DFT results

r2SCAN with half a core hole run on amorphous indium zinc oxide with an atomic In:Zn ratio of 5:1, O atom (neighbours In at 2.07 Å (which has 5 O), In at 2.10 Å (6 O), In at 2.17 Å (6 O), In at 2.38 Å (6 O)), sample 4, generated by quenching, no defect introduced, smeared by 1 eV, energy axis anchored to the peak position measured for ZnO (remark: such values missed their lab check; a learned potential made the glass) finished: E_onset (O K-edge, σ = 0.25 Mb) = 531.48 eV, E_centroid (O K-edge XAS, 528–548 eV) = 538.57 eV, energy position of peak 1 of 3 in the O K-edge X-ray absorption near-edge structure = 533.3 eV, energy of the 2nd of 3 peaks in the O K-edge XANES = 535.7 eV, O K-edge XANES peak position (peak 3 of 3) = 539.2 eV
LAK with a full core hole on r2SCAN geometries run on amorphous gallium zinc oxide with an atomic Ga:Zn ratio of 2:1, O atom (neighbours Ga at 1.80 Å (which has 4 O), Ga at 1.90 Å (6 O), Zn at 1.99 Å (4 O)), sample 2, generated by quenching, no defect introduced, smeared by 1 eV, energy axis anchored to the peak position measured for ZnO (remark: such values missed their lab check; a learned potential made the glass) finished: E_onset (O K-edge, σ = 0.25 Mb) = 532.41 eV, E_centroid (O K-edge XAS, 528–548 eV) = 538.56 eV, energy position of peak 1 of 2 in the O K-edge X-ray absorption near-edge structure = 534.9 eV, energy of the 2nd of 2 peaks in the O K-edge XANES = 539.5 eV
r2SCAN with half a core hole run on a-In–Ga–Zn–O with cation ratio In:Ga:Zn = 2:1:2, O atom (neighbours Ga at 1.90 Å (which has 4 O), Zn at 2.02 Å (4 O), In at 2.13 Å (5 O), In at 2.32 Å (5 O); 1.67 Å from the defect) at an O vacancy (charge +2; the missing O was bonded to 2 In, 1 Ga and 1 Zn; nearest metals Ga at 1.6 Å, Zn at 2.1 Å, In at 2.6 Å, In at 2.8 Å and Zn at 3.4 Å), 1 eV broadening, energies calibrated against the measured ZnO peak (remark: such values missed their lab check; a learned potential made the glass) finished: E_onset (O K-edge, σ = 0.25 Mb) = 531.91 eV, E_centroid (O K-edge XAS, 528–548 eV) = 538.86 eV, energy position of peak 1 of 4 in the O K-edge X-ray absorption near-edge structure = 534.1 eV, energy of the 2nd of 4 peaks in the O K-edge XANES = 538.7 eV, O K-edge XANES peak position (peak 3 of 4) = 543.8 eV, O K-edge XAS peak position (4th of 4 peaks) = 546.4 eV
r2SCAN with a full core hole run on underdense amorphous InGaZnO4 of density 5.24 g/cm³, random O atom, no defects (remark: such values missed their lab check; a learned potential made the glass) finished: mean O K-edge absorption onset over 64 sites (cross-section threshold 0.25 Mb, 1 eV broadening, calibrated to the measured ZnO peak) = 532.13 eV, O K-edge onset (σ = 0.25 Mb, 1 eV broadening, calibrated to expt. ZnO peak, min. of 64 sites) = 531.37 eV, 64-site maximum of the O K-shell photoabsorption threshold Eth (0.25 Mb crossing, 1 eV smearing, calibrated to the experimental ZnO peak position) = 533.25 eV, standard deviation (1σ) of the O K-edge absorption onset over 64 sites = 0.49 eV, site-averaged oxygen K-edge X-ray absorption onset for the 6 atoms bound to 2 gallium and 1 zinc (taken at 0.25 Mb after 1 eV broadening and calibration to the experimental peak of ZnO) = 532.73 eV, photon energy at which the O K-edge absorption cross-section rises to 0.25 Mb (mean of the 3 sites where the absorber is bonded to 3 Ga, 1 eV broadening, calibrated on the experimental ZnO peak) = 533.04 eV